Formula  Symmetry  Case  Theory  Remark  ΔE$_{sub}$ [eV]
Al4 Co3 Cu1  #123  cadmium substitutional on aluminum (Cd$_{\mathrm{Al}}$) (13-fold site), 1 of 16 replaced  HSE06  doubtful: it includes the strain energy of another functional's geometry  1.61
Hg3 S5 Se3 Zn5  #156  iodine substitutional on selenium (I$_{\mathrm{Se}}$) (next to 4 Hg), 1 of 9 replaced  r²SCAN+D3(BJ)  -  0.58
B3 Ru2  #194  fluorine substitutional on boron (F$_{\mathrm{B}}$) (6-fold site), 1 of 24 replaced  r2SCAN  -  1.85
Ge2 Se3 Sn2 Te1  #6  iodine substitutional on tellurium (I$_{\mathrm{Te}}$) (3-fold site), 1 of 4 replaced  r2SCAN  doubtful: it includes the strain energy of another functional's geometry  0.51
4Hb-TaS$_2$  #194  gold substitutional on tantalum (Au$_{\mathrm{Ta}}$) (site 1 of 2), 1 of 12 replaced  vdW-DF-C09  doubtful: it includes the strain energy of another functional's geometry  4.93
Ga1 In1 Mg1 O4  #74  germanium substitutional on indium (Ge$_{\mathrm{In}}$), 1 of 4 replaced  SCAN  doubtful: it includes the strain energy of another functional's geometry  1.44
Ba3 O7 Ta2  #139  yttrium substitutional on tantalum (Y$_{\mathrm{Ta}}$), 1 of 4 replaced  MACE-MPA-0 (machine-learned potential)  -  -3.07
Ag1 Ca2  #139  lithium substitutional on silver (Li$_{\mathrm{Ag}}$), 1 of 9 replaced  PET-OMat-S (machine-learned potential)  -  0.73
Y2Sc3InN6  C2  C substituting for N (site 1 of 3), 1 in 18  PET-OMat-S (machine-learned potential)  -  3.46
CdHgSTe  I212121  Bi substituting for Hg, 1 in 8  PET-OMat-S (machine-learned potential)  -  0.33
Al1 Ga2 In1 P4  #156  tin substitutional on indium (Sn$_{\mathrm{In}}$), 1 of 4 replaced  r2SCAN  -  1.48
Ir1 Sn1  #164  lutetium substitutional on tin (Lu$_{\mathrm{Sn}}$), 1 of 18 replaced  PBEsol  -  -0.66